Calculated properties

compound  symmetry  system  method  average nearest-neighbor distance ⟨dNN⟩ [angstrom]  vertical distance between the film's topmost and bottommost nuclei [angstrom]  minimum interatomic distance [angstrom]
As2 Ga5 Sb3  R3m, #160  (11-20) slab, 8.4 Å film  GGA-PBEsol  2.545  7.208  2.441
C3 Hf1 Ti2  P-3m1, #164  (10-10) slab, 10.9 Å film  GGA-PBE  2.109  9.699  1.989
ZrS2  Pca21  (100) surface, 12.8 Å film  r²SCAN  2.481  11.75  2.341
Ag1 Br3 Li2  C2/m, #12  (010) slab, 18.0 Å film  GGA-PBE  2.691  16.06  2.471
O2 Sn1  P3121, #152  (0001) slab, 10.4 Å film  GGA-PBEsol  1.946  8.211  1.923
β-NiAl  -  (110) slab, 14.2 Å film  GGA-PBEsol  2.451  12.32  2.392
GaHg  P213  (001) surface, 5.7 Å film  GGA-PBE  2.830  3.197  2.814
Hf1 Si4 Ti1  F222, #22  (110) slab, 4.3 Å film  GGA-PBE  2.472  3.090  2.402
wurtzite GaP  P63mc  (11-20) surface, 3.8 Å film  GGA-PBEsol  2.281  2.280  2.281
cubic ScN  -  (001) slab, 18.1 Å film  GGA-PBE  2.226  15.71  2.183
Ga2 Li3  R-3m, #166  (10-11) slab, 10.9 Å film  GGA-PBEsol  2.663  11.07  2.629
N2 V1 W1  P-6m2, #187  (11-20) slab, 5.7 Å film  GGA-PBE  2.014  4.038  1.950